Calculated properties

## hexagonal nickel selenide (P63/mmc)
PBEsol results
mass per unit volume: 7.759 g cm⁻³
⟨d_NN⟩: 2.464 Å
a-axis length: 3.652 Å
unit cell dimension c: 5.101 Å
average nearest-neighbor distance at the 6-coordinate Se site: 2.464 Å
observed: density 7.2 g/cm³ (hexagonal, 298 K), a = 3.667, c = 5.341 Å (NiAs type)

## alpha-potassium borohydride (F-43m), under uniaxial strain of -1% in the [110] direction
PBE results
mass per unit volume: 1.193 g cm⁻³
⟨d_NN⟩: 1.494 Å
shortest bond length from B to its first coordination sphere: 1.229 Å
longest B–X distance (X = first-shell neighbor): 1.230 Å
average strain perpendicular to the loading direction: 0.263 %
observed: unstrained KBH4 (cubic, F-43m): density 1.178 g/cm³

## TaSi5C4Ge2 (P3m1)
PBEsol results
mass per unit volume: 5.317 g cm⁻³
⟨d_NN⟩: 1.982 Å
a-axis length: 3.195 Å
unit cell dimension c: 18.18 Å
average nearest-neighbor distance at the 3-coordinate Ta site: 2.079 Å

## hcp nickel
PBE results
mass per unit volume: 8.940 g cm⁻³
⟨d_NN⟩: 2.482 Å
a-axis length: 2.482 Å
unit cell dimension c: 4.087 Å
average nearest-neighbor distance at the 12-coordinate Ni site: 2.489 Å
observed: a = 2.495, c = 4.048 Å (hcp, 298 K); Ni (α): density 8.9 g/cm³ (293 K)

## TiSn (P63/mmc)
PBEsol results
mass per unit volume: 5.652 g cm⁻³
⟨d_NN⟩: 2.555 Å
a-axis length: 4.826 Å
unit cell dimension c: 9.706 Å
average nearest-neighbor distance at the 4-coordinate Ti site: 2.614 Å

## Re2S3Se (Pm)
PBE+D3(BJ) results
mass per unit volume: 8.516 g cm⁻³
⟨d_NN⟩: 2.409 Å
a-axis length: 5.750 Å
unit-cell edge length b: 3.045 Å
unit cell dimension c: 6.368 Å
lattice angle β of the conventional cell: 106.8 deg

## GeIn2S2Te2 (I-4m2)
PBEsol results
mass per unit volume: 5.942 g cm⁻³
⟨d_NN⟩: 2.661 Å
a-axis length: 5.830 Å
unit cell dimension c: 10.22 Å
average nearest-neighbor distance at the 6-coordinate In site: 2.854 Å

## Na6CSe (P-6m2)
PBE results
mass per unit volume: 2.045 g cm⁻³
⟨d_NN⟩: 2.689 Å
a-axis length: 4.924 Å
unit cell dimension c: 8.854 Å
average nearest-neighbor distance at the 11-coordinate Se site: 3.201 Å

## TlNaH2O2 (Pm)
PBEsol results
mass per unit volume: 5.062 g cm⁻³
⟨d_NN⟩: 1.427 Å
a-axis length: 4.637 Å
unit-cell edge length b: 3.720 Å
unit cell dimension c: 5.354 Å
lattice angle β of the conventional cell: 111.8 deg

## TaMoCo6 (P4/mmm)
PBEsol results
mass per unit volume: 11.57 g cm⁻³
⟨d_NN⟩: 2.494 Å
a-axis length: 3.562 Å
unit cell dimension c: 7.128 Å
average nearest-neighbor distance at the 12-coordinate Mo site: 2.497 Å

## AlInGa6Sb8 (F-43m), (110) in-plane biaxial strain of +2%
r2SCAN results
mass per unit volume: 5.204 g cm⁻³
⟨d_NN⟩: 2.686 Å
shortest bond length from In to its first coordination sphere: 2.790 Å
longest In–X distance (X = first-shell neighbor): 2.807 Å
ε_zz (z normal to the (110) plane): -1.025 %

## SrNbPS6 (P312)
LDA results
mass per unit volume: 3.373 g cm⁻³
⟨d_NN⟩: 2.331 Å
a-axis length: 6.136 Å
unit cell dimension c: 6.098 Å
average nearest-neighbor distance at the 6-coordinate P site: 2.234 Å